Computed values

TASK run on an O vacancy near the interface of amorphous La2O3 on amorphous HfO2, 3.5 Å into the amorphous La2O3 from interface 2, at a site bonded to 4 La (remark: one site in one model; the glass itself may hold the carrier; includes a wider rearrangement of the stack; not converged with the cell's size; the same calculation in HSE06 missed its lab check) finished: ε(+1/0) − E_VBM, a-La2O3 = 4.49 eV